## LuAl3C3 (space group P63/mmc)
r2SCAN+rVV10 results
bulk modulus: 175 GPa